Q: What does DFT-r2SCAN give for Ni2Cu3In (P6/mmm)?
A: The volume-normalized absorption cross section of a small nanosphere in water (400–700 nm) is 19 μm²/μm³ and the volume-normalized absorption cross section of a small nanosphere in water (700–1350 nm) is 5.8 μm²/μm³.

Q: What does DFT-r2SCAN give for HfZrPd4Zn2 (P4/mmm)?
A: The volume-normalized absorption cross section of a small nanosphere in water (400–700 nm) is 20 μm²/μm³ and the volume-normalized absorption cross section of a small nanosphere in water (700–1350 nm) is 7.5 μm²/μm³.

Task: estimate the DFT-r2SCAN result for Pt2Cu3Ga (Pmm2).
Answer: volume-normalized absorption cross section of a small nanosphere in water (400–700 nm) 19 μm²/μm³ and volume-normalized absorption cross section of a small nanosphere in water (700–1350 nm) 5.1 μm²/μm³

Q: What does DFT-r2SCAN give for YRuPdSi2 (I-4m2)?
A: The volume-normalized absorption cross section of a small nanosphere in water (400–700 nm) is 21 μm²/μm³ and the volume-normalized absorption cross section of a small nanosphere in water (700–1350 nm) is 5.1 μm²/μm³.

Task: estimate the DFT-r2SCAN result for Nb2PtAu (I4/mmm).
Answer: volume-normalized absorption cross section of a small nanosphere in water (400–700 nm) 15 μm²/μm³ and volume-normalized absorption cross section of a small nanosphere in water (700–1350 nm) 4.0 μm²/μm³

Q: What does r2SCAN+rVV10 give for CaSc5Bi6 (C2/m)?
A: The volume-normalized absorption cross section of a small nanosphere in water (400–700 nm) is 13 μm²/μm³ and the volume-normalized absorption cross section of a small nanosphere in water (700–1350 nm) is 5.4 μm²/μm³.

Task: estimate the DFT-r2SCAN result for gadolinium dihydride (Fm-3m).
Answer: volume-normalized absorption cross section of a small nanosphere in water (400–700 nm) 17 μm²/μm³ and volume-normalized absorption cross section of a small nanosphere in water (700–1350 nm) 21 μm²/μm³

Q: What does r2SCAN+rVV10 give for TlS (R-3m)?
A: The volume-normalized absorption cross section of a small nanosphere in water (400–700 nm) is 11 μm²/μm³ and the volume-normalized absorption cross section of a small nanosphere in water (700–1350 nm) is 3.3 μm²/μm³.

Task: estimate the DFT-r2SCAN result for Ca3Ni2Sn4 (C2/m).
Answer: volume-normalized absorption cross section of a small nanosphere in water (400–700 nm) 16 μm²/μm³ and volume-normalized absorption cross section of a small nanosphere in water (700–1350 nm) 6.7 μm²/μm³

Q: What does DFT-r2SCAN give for Nb5Mo4Ru (P4/mmm)?
A: The volume-normalized absorption cross section of a small nanosphere in water (400–700 nm) is 11 μm²/μm³ and the volume-normalized absorption cross section of a small nanosphere in water (700–1350 nm) is 3.5 μm²/μm³.

Task: estimate the DFT-r2SCAN result for YRhGe3 (P2/m).
Answer: volume-normalized absorption cross section of a small nanosphere in water (400–700 nm) 14 μm²/μm³ and volume-normalized absorption cross section of a small nanosphere in water (700–1350 nm) 7.4 μm²/μm³

Task: estimate the DFT-r2SCAN result for YScMgAg (P4mm).
Answer: volume-normalized absorption cross section of a small nanosphere in water (400–700 nm) 24 μm²/μm³ and volume-normalized absorption cross section of a small nanosphere in water (700–1350 nm) 7.7 μm²/μm³

Q: What does DFT-r2SCAN give for Y2HfAg (P4/mmm)?
A: The volume-normalized absorption cross section of a small nanosphere in water (400–700 nm) is 21 μm²/μm³ and the volume-normalized absorption cross section of a small nanosphere in water (700–1350 nm) is 4.5 μm²/μm³.

Task: estimate the DFT-r2SCAN result for HfPdAs (P-62m).
Answer: volume-normalized absorption cross section of a small nanosphere in water (400–700 nm) 13 μm²/μm³ and volume-normalized absorption cross section of a small nanosphere in water (700–1350 nm) 5.9 μm²/μm³

Q: What does DFT-r2SCAN give for Nb5AlAs2 (I4/mcm)?
A: The volume-normalized absorption cross section of a small nanosphere in water (400–700 nm) is 12 μm²/μm³ and the volume-normalized absorption cross section of a small nanosphere in water (700–1350 nm) is 3.9 μm²/μm³.

Task: estimate the DFT-r2SCAN result for TiPdAl5 (P4/mmm).
Answer: volume-normalized absorption cross section of a small nanosphere in water (400–700 nm) 13 μm²/μm³ and volume-normalized absorption cross section of a small nanosphere in water (700–1350 nm) 6.6 μm²/μm³

Q: What does DFT-r2SCAN give for Y2Rh3Cu (R-3m)?
A: The volume-normalized absorption cross section of a small nanosphere in water (400–700 nm) is 14 μm²/μm³ and the volume-normalized absorption cross section of a small nanosphere in water (700–1350 nm) is 4.3 μm²/μm³.

Task: estimate the DFT-r2SCAN result for Hf6Ru5Ir (Immm).
Answer: volume-normalized absorption cross section of a small nanosphere in water (400–700 nm) 11 μm²/μm³ and volume-normalized absorption cross section of a small nanosphere in water (700–1350 nm) 5.7 μm²/μm³

Q: What does DFT-r2SCAN give for Ag3InGa2 (Pmmn)?
A: The volume-normalized absorption cross section of a small nanosphere in water (400–700 nm) is 9.2 μm²/μm³ and the volume-normalized absorption cross section of a small nanosphere in water (700–1350 nm) is 2.8 μm²/μm³.

Task: estimate the r2SCAN+rVV10 result for Y8Pt3Te4S (R-3m).
Answer: volume-normalized absorption cross section of a small nanosphere in water (400–700 nm) 10 μm²/μm³ and volume-normalized absorption cross section of a small nanosphere in water (700–1350 nm) 15 μm²/μm³

Q: What does DFT-r2SCAN give for Ti8CN2 (C2/m)?
A: The volume-normalized absorption cross section of a small nanosphere in water (400–700 nm) is 15 μm²/μm³ and the volume-normalized absorption cross section of a small nanosphere in water (700–1350 nm) is 5.4 μm²/μm³.

Q: What does DFT-r2SCAN give for Sr4YbF10 (I4/mmm)?
A: The volume-normalized absorption cross section of a small nanosphere in water (400–700 nm) is 1.5 μm²/μm³ and the volume-normalized absorption cross section of a small nanosphere in water (700–1350 nm) is 1.3 μm²/μm³.

Q: What does DFT-r2SCAN give for LaRhPdGa2 (I-4m2)?
A: The volume-normalized absorption cross section of a small nanosphere in water (400–700 nm) is 23 μm²/μm³ and the volume-normalized absorption cross section of a small nanosphere in water (700–1350 nm) is 5.9 μm²/μm³.

Task: estimate the DFT-r2SCAN result for TiPd5In2 (I4/mmm).
Answer: volume-normalized absorption cross section of a small nanosphere in water (400–700 nm) 11 μm²/μm³ and volume-normalized absorption cross section of a small nanosphere in water (700–1350 nm) 3.3 μm²/μm³